When Pt₃ZnSi₅ (C2/c) is calculated with DFT-r2SCAN, the bulk modulus is 164 GPa.

We ran DFT-r2SCAN on Hf₂FeCoIr₂Al₂ (P4̄m2) and found that its bulk modulus is 207 GPa.

When MgCr4Se8 (F-43m) is calculated with DFT-r2SCAN, the bulk modulus is 51 GPa.

When ScTiAs (P4/nmm) is calculated with DFT-r2SCAN, the bulk modulus is 115 GPa.

We ran r²SCAN+U on NaDyNiWO₆ (P2₁) and found that its bulk modulus is 152 GPa.

When SrLaRhO₄ (I4mm) is calculated with DFT-r2SCAN, the bulk modulus is 157 GPa.

We ran DFT-r2SCAN on SrCaRhCu (Amm2) and found that its bulk modulus is 40 GPa.

We ran DFT-r2SCAN on RbV₃O₆(SeO₃)₂ (P6₃) and found that its bulk modulus is 41 GPa.